Simulation summary

We ran RPBE//rev-vdW-DF2 on H loss from cyclo[C(CH₃)CH₂CH₂CH₂CH₂]* to the surface, giving cyclo[C(CH₃)CH₂CH₂CH₂CH]* + H*, on Ir(211) (remark: not checked against measurements) and found that its ΔE_rxn (species adsorbed separately) is -0.92 eV. When the surface reaction HCOOH(ads) + F(ads) → HCOO(ads) + HF(ads) on Mo(110) bearing 7.1 preadsorbed F per nm² (simulation cell of 1.12 nm² in the surface plane) is calculated with optB88-vdW//rev-vdW-DF2 (remark: not checked against measurements; the layer rearranges into a higher form than its reference, and a lower one may exist; an adsorbed state may be short-lived), the ΔE_rxn (species adsorbed separately) is 0.36 eV. When SiHCl(ads) → SiCl(ads) + H(ads) on the Rh(111) surface is calculated with rev-vdW-DF2 (remark: not checked against measurements), the ΔE_rxn (species adsorbed separately) is -0.71 eV. When the etch step (*F)2(*O)3AlF → the surface without it + AlF3(g) (AlF3 leaving; once the site has reacted with 3 HF) on clean α-Al₂O₃(0001) surface (lateral cell area of 1.37 nm²) is calculated with ωB97M-V//r2SCAN+rVV10 (remark: not checked against measurements; it's only for a move to another site; other bonds change too), the surface reaction energy before product desorption is 1.29 eV. When the etch step *HfBr3 + HBr(g) → *HfBr3-Br + H (on 1 O) (HBr splitting its H-Br bond; once the site has reacted with 3 HBr) on uncovered amorphous HfO₂ surface (lateral cell area of 1.19 nm²) is calculated with HSE06-D3(BJ)//r2SCAN+rVV10 (remark: not checked against measurements; a surface atom is also pulled from its site; one patch of a glass that a learned potential made; other bonds change too; the product isn't quite the equation's), the product energy with respect to the separated reactants is -1.54 eV. We ran optB88-vdW//r2SCAN+rVV10 on the reaction triazole → C2H2N3* + H* (by N-H scission, opening one of the surface's Si-N bonds; triazole = 1,2,4-triazole) on amorphous Si₃N₄ with 4.3 NH₂ and 4.3 NH per 100 Å² of surface (lateral cell area: 1.16 nm²) (remark: not checked against measurements; its edge-sharing tetrahedra may be unusually reactive; one patch of a glass that a learned potential made; the slab has a lower form) and found that its reaction energy to the adsorbed products, relative to the separated reactants is -1.00 eV. When CH₂OH(ads) → HCHO(ads) + H(ads) on the Ru(10-11) surface is calculated with rev-vdW-DF2 (remark: not checked against measurements), the ΔE_rxn (species adsorbed separately) is -0.85 eV. When the bond-breaking step that turns adsorbed AlHI₂ into adsorbed AlI₂ plus hydrogen adatom on Al/Rh-terminated RhAl(110) is calculated with optB88-vdW//rev-vdW-DF2 (remark: this method puts whole depositions too far uphill; a bond is so stretched that an adsorbate may be little more than its pieces; a pose with a barely broken bond is lower), the ΔE_rxn (species adsorbed separately) is -0.06 eV. When the reaction WO(Cp)* → WO* + (Cp)* on W(110) is calculated with optB88-vdW//rev-vdW-DF2 (remark: this method puts whole depositions too far uphill), the ΔE_rxn (species adsorbed separately) is 0.51 eV. When the reaction O-[C5H13O2Si]* + Hf(MeCp)2Me(OMe) → O-Hf(MeCp)2(OMe)* + [C5H13O2Si]Me (Hf(MeCp)2Me(OMe) = methoxo(methyl)bis(methylcyclopentadienyl)hafnium) at a full inhibitor layer of trimethoxy(propyl)silane (bound by Si(nPr)(OMe)3 + H* → SiC5H13O2* + CH4O; 2.8 per nm²), less one molecule per cell, on OH-terminated amorphous SiO₂ (4.1 OH nm⁻²) (lateral cell area: 1.45 nm²) is calculated with rev-vdW-DF2//r2SCAN+rVV10 (remark: not checked against measurements; one patch of a glass that a learned potential made; the separated products may be too high; the slab has a lower form), the net reaction energy with reactants and products at infinite separation is -0.47 eV. We ran r2SCAN+rVV10//rev-vdW-DF2 on the bond-breaking step that turns adsorbed CH₃N(CH)CCH₂ into adsorbed CH₃N(CH)CCH plus hydrogen adatom on Al/Co-terminated CoAl(110) (remark: not checked against measurements; the slab's lower magnetic state isn't used) and found that its ΔE_rxn (species adsorbed separately) is -0.79 eV. We ran RPBE//rev-vdW-DF2 on the reaction Mo(N(CH3)2)4* + H* → Mo(N(CH3)2)3* + HN(CH3)2* on Si-terminated Mo3Si(110) (remark: this method puts whole depositions too far uphill; an adsorbed state has a lower form, perhaps behind a barrier) and found that its ΔE_rxn (species adsorbed separately) is -1.97 eV. We ran r2SCAN+rVV10//rev-vdW-DF2 on the reaction Al(CH3)3Br* → Al(CH3)3* + Br* on Al-terminated Al3Ti(110) (remark: this method puts whole depositions too far uphill) and found that its ΔE_rxn (species adsorbed separately) is -0.47 eV. We ran RPBE//rev-vdW-DF2 on the reaction Mo((CH3)3CN)* → MoN* + CH3C(CH3)CH3* on Mo/N-terminated β-Mo2N(001) (remark: this method puts whole depositions too far uphill; the program warned about an electronic state) and found that its ΔE_rxn (species adsorbed separately) is 0.27 eV. When HCN(ads) → CH(ads) + N(ads) on the Cu(111) surface is calculated with RPBE//rev-vdW-DF2 (remark: not checked against measurements), the ΔE_rxn (species adsorbed separately) is 2.03 eV. We ran r2SCAN+rVV10//rev-vdW-DF2 on the reaction SiF2I2* → SiF2I* + I* on Si-terminated C54-TiSi2(111) (remark: not checked against measurements) and found that its ΔE_rxn (species adsorbed separately) is -1.03 eV. When the reaction Si-N + NH3 → Si-NH2 + H-N of one molecule with one Si-N bond in Si₂N₂O in non-crystalline form (cleavage of one 1.76 Å bond selected for a low-lying TS, attacked Si coordinated to 2 O and 2 N, departing N to 3 Si at 116° and 130° relative to the cleaved bond) is calculated with r2SCAN on r2SCAN+rVV10 geometries (remark: the same calculation in r2SCAN+rVV10 missed its lab check on reaction energies; a learned potential made the glass), the reaction energy relative to the gas-phase molecule and the pristine glass (negative = exothermic) is -0.47 eV. We ran RPBE//rev-vdW-DF2 on the reaction CH3CH(CH3)O* → CH3C(CH3)O* + H* on N/Ti-terminated TiN(100) (remark: not checked against measurements) and found that its ΔE_rxn (species adsorbed separately) is 1.56 eV. We ran HSE06-D3(BJ)//r2SCAN+rVV10 with a ωB97M-V cluster correction on the etch step (*Si)2(*SiF)Si• + CF3I(g) → (*Si)2(*SiF)SiI + CF3(g) (the dangling bond taking I from CF3I) on F-terminated Si(100)-(2×1) (one F per dimer atom) (periodic slab with a lateral area of 1.18 nm²) (remark: not checked against measurements) and found that its reaction energy ΔE_r (free reactants → free products) is -0.61 eV, its ΔE (separated reactants → adsorbed products) is -0.71 eV and its desorption energy of the gas-phase product is 0.09 eV. When cleavage of hydrogen from surface-bound SiHCH₃, with SiCH₃ and H both staying adsorbed, on NiSi₂(111) terminated by silicon is calculated with rev-vdW-DF2 (remark: not checked against measurements), the ΔE_rxn (species adsorbed separately) is -0.04 eV. When cleavage of hydrogen from surface-bound SiHOH, with SiOH and H both staying adsorbed, on Mo₅Si₃(110) terminated by silicon is calculated with rev-vdW-DF2 (remark: not checked against measurements), the ΔE_rxn (species adsorbed separately) is -0.30 eV. We ran r2SCAN+rVV10//rev-vdW-DF2 on WOCl₄(a) + H(a) → WOCl₃(a) + HCl(a) on tetragonal WSi₂(112) (Si-terminated) (remark: this method puts whole depositions too far uphill; the surface itself rearranges) and found that its ΔE_rxn (species adsorbed separately) is 0.67 eV. We ran rev-vdW-DF2 on MoH(ads) + H(ads) → Mo(ads) + H₂(ads) on Si-terminated tetragonal MoSi₂(112) (remark: this method puts whole depositions too far uphill) and found that its ΔE_rxn (species adsorbed separately) is 0.88 eV. We ran RPBE//rev-vdW-DF2 on the reaction Al(C2H5)(Cp)* → Al(Cp)* + C2H5* on Al-terminated θ-CuAl2(001) (remark: this method puts whole depositions too far uphill; a bond is so stretched that an adsorbate may be little more than its pieces) and found that its ΔE_rxn (species adsorbed separately) is -0.45 eV. We ran optB88-vdW//r2SCAN+rVV10 on the reaction O-H* + MoO2Cl2 → O-MoO2Cl* + HCl on native cobalt oxide, modelled as wurtzite CoO(0001) with 5.7 bridging OH/nm² (lateral cell area: 1.40 nm²) (remark: not checked against measurements; other bonds change too; this method nearly closes the oxide's gap) and found that its net reaction energy with reactants and products at infinite separation is -1.36 eV. When NH₃(ads) → NH₂(ads) + H(ads) on the Co(0001) surface is calculated with RPBE//rev-vdW-DF2 (remark: not checked against measurements), the ΔE_rxn (species adsorbed separately) is 0.12 eV. When the reaction cyclo[CH(SiCl)CHCHCHCH]* → cyclo[CH(Si)CHCHCHCH]* + Cl* on Si-terminated ZrSi2(021) (axes c < a < b) is calculated with r2SCAN+rVV10//rev-vdW-DF2 (remark: not checked against measurements), the ΔE_rxn (species adsorbed separately) is -0.78 eV.